First-principles data

With G₀W₀@r²SCAN + r²SCAN relaxation energies, we obtain for an As interstitial defect in monoclinic hafnium oxide [No. 14] (remark: a lower state may be missing; an unsure finite-size correction; the host's gap may be too narrow; not converged with the cell's size; not checked against measurements) a trap level E_t − E_v (5+/3+) of 0.98 eV.

Calculations on a substitutional As impurity at the O site in tetragonal barium titanate [No. 99] (Wyckoff 1b site, 2-fold coordinated by Ti, mean neighbour distance 2.05 Å) with hybrid DFT (HSE06) (remark: the perfect host is probably unstable at 0 K; an unsure finite-size correction; the host's gap is unsure; not checked against measurements) yield a trap level E_t − E_v (5+/3+) of 1.60 eV and a trap depth E_c − E_t (5+/3+) of 1.77 eV.

With r²SCAN with HSE06 band edges, we obtain for a H interstitial defect in c-boron arsenide (remark: not checked against measurements) a trap level E_t − E_v (+/0) of 0.67 eV, a trap depth E_c − E_t (+/0) of 1.16 eV, a trap level E_t − E_v (0/-) of 1.06 eV and a trap depth E_c − E_t (0/-) of 0.77 eV.

With rev-vdW-DF2, we obtain for S on the Mo sublattice in 2D Janus MoSSe (2H, free-standing monolayer) (remark: an unsure charge correction; such values missed their lab check) a trap level E_t − E_v (-/2-) of 2.19 eV, a trap depth E_c − E_t (-/2-) of -0.58 eV and a (-1/-2) charge transition level relative to the vacuum level of -3.67 eV.